hybrid DFT (HSE06) predicts that chalcopyrite magnesium germanium diphosphide (sheared by +0.75% between the [100] and [001] axes) (remark: without LO-TO splitting) has a highest phonon wavenumber at q = 0 (without LO–TO splitting) of 393 1/cm.
r2SCAN+rVV10 gives MoVTe4 (space group P-6m2, no. 187) (ε_[1-100] = -1.5%, uniaxial) (remark: without LO-TO splitting) a highest phonon wavenumber at q = 0 (without LO–TO splitting) of 308 1/cm.
DFT (PBEsol) predicts that CaSnN2 (space group I-42d, no. 122) (remark: without LO-TO splitting) has a highest phonon wavenumber at q = 0 (without LO–TO splitting) of 646 1/cm.
PET-MAD-S 1.6 (machine-learned potential) gives Ra2Zn4AsP3 (space group Amm2, no. 38) (remark: without LO-TO splitting) a highest phonon wavenumber at q = 0 (without LO–TO splitting) of 281 1/cm.
PET-OMAD-S+D3(BJ) (machine-learned potential) gives boron monoselenide (BSe) (space group R-3m, no. 166) (remark: without LO-TO splitting) a highest phonon wavenumber at q = 0 (without LO–TO splitting) of 1027 1/cm.
PET-OMat-S (machine-learned potential) predicts that TiSnS4 (space group I-4, no. 82) (remark: without LO-TO splitting) has a highest phonon wavenumber at q = 0 (without LO–TO splitting) of 402 1/cm.
BLYP gives Sr2H3Br (space group P-3m1, no. 164) (keeping the Ba2H3Br lattice) (remark: without LO-TO splitting) a highest phonon wavenumber at q = 0 (without LO–TO splitting) of 777 1/cm.
DFT (PBEsol) predicts that RbBe2F5 (space group C2, no. 5) (remark: without LO-TO splitting) has a highest phonon wavenumber at q = 0 (without LO–TO splitting) of 951 1/cm.